Y4PSb3 in Cmmm was studied in DFT-PBEsol, where its bulk modulus equals 71 GPa. Within MACE-MPA-0 (machine-learned potential), Nb4W3Al in Pmmm is found to have a bulk modulus of 225 GPa.